Simulation summary

r²SCAN+rVV10 shifted to the HSE06 gap gives monoclinic C10H16Cl5Cu3N4Se2 (space group C2/c) a photon energy at which the direct absorption coefficient reaches 10 μm⁻¹ of 1.71 eV and an ideal solar cell efficiency for a 0.5 μm thick absorber with direct absorption only of 27.2 %.
r²SCAN shifted to the HSE06 gap predicts that cubic La3FrF10 (space group Fm-3m) has a photon energy at which the direct absorption coefficient reaches 10 μm⁻¹ of 9.28 eV, a direct absorption coefficient at 589 nm of 0.00 per μm and an ideal solar cell efficiency for a 0.5 μm thick absorber with direct absorption only of 0.0 %.
r²SCAN+U shifted to the HSE06 gap gives K2CoF6 (space group Fm-3m) a photon energy at which the direct absorption coefficient reaches 10 μm⁻¹ of 4.91 eV, a direct absorption coefficient at 589 nm of 0.00 per μm and an ideal solar cell efficiency for a 0.5 μm thick absorber with direct absorption only of 0.1 %.
r²SCAN shifted to the HSE06 gap gives cubic ScBa2AsO6 (space group Fm-3m) a photon energy at which the direct absorption coefficient reaches 10 μm⁻¹ of 5.85 eV, a direct absorption coefficient at 589 nm of 0.00 per μm and an ideal solar cell efficiency for a 0.5 μm thick absorber with direct absorption only of 0.0 %.
r²SCAN shifted to the HSE06 gap predicts that cubic CsYSe2O6 (space group Pa-3) has a photon energy at which the direct absorption coefficient reaches 10 μm⁻¹ of 6.17 eV, a direct absorption coefficient at 589 nm of 0.00 per μm and an ideal solar cell efficiency for a 0.5 μm thick absorber with direct absorption only of 0.0 %.
r²SCAN+rVV10 shifted to the HSE06 gap gives C28H30N4O2S2 (space group P-1) a photon energy at which the direct absorption coefficient reaches 10 μm⁻¹ of 1.68 eV and an ideal solar cell efficiency for a 0.5 μm thick absorber with direct absorption only of 16.5 %.
r²SCAN shifted to the HSE06 gap + SOC predicts that cubic NpBa2NaO6 (space group Fm-3m) has a photon energy at which the direct absorption coefficient reaches 10 μm⁻¹ of 4.84 eV, a direct absorption coefficient at 589 nm of 0.00 per μm and an ideal solar cell efficiency for a 0.5 μm thick absorber with direct absorption only of 4.6 %.
r²SCAN+U shifted to the HSE06 gap predicts that rhombohedral TiHfF6 (space group R-3m) has a photon energy at which the direct absorption coefficient reaches 10 μm⁻¹ of 3.24 eV, a direct absorption coefficient at 589 nm of 0.00 per μm and an ideal solar cell efficiency for a 0.5 μm thick absorber with direct absorption only of 5.2 %.
r²SCAN shifted to the HSE06 gap gives cubic PdK2H6 (space group Fm-3m) a photon energy at which the direct absorption coefficient reaches 10 μm⁻¹ of 4.68 eV, a direct absorption coefficient at 589 nm of 0.00 per μm and an ideal solar cell efficiency for a 0.5 μm thick absorber with direct absorption only of 0.0 %.
r²SCAN shifted to the HSE06 gap predicts that double perovskite Ba2YBiO6 (space group Fm-3m) has a photon energy at which the direct absorption coefficient reaches 10 μm⁻¹ of 4.66 eV, a direct absorption coefficient at 589 nm of 0.00 per μm and an ideal solar cell efficiency for a 0.5 μm thick absorber with direct absorption only of 0.0 %.
r²SCAN shifted to the HSE06 gap predicts that Y3Ga5O12 (space group Ia-3d) has a photon energy at which the direct absorption coefficient reaches 10 μm⁻¹ of 6.15 eV, a direct absorption coefficient at 589 nm of 0.00 per μm and an ideal solar cell efficiency for a 0.5 μm thick absorber with direct absorption only of 0.0 %.
r²SCAN shifted to the HSE06 gap gives trigonal RuBaO3 (space group P3m1) a photon energy at which the direct absorption coefficient reaches 10 μm⁻¹ of 1.75 eV and an ideal solar cell efficiency for a 0.5 μm thick absorber with direct absorption only of 22.3 %.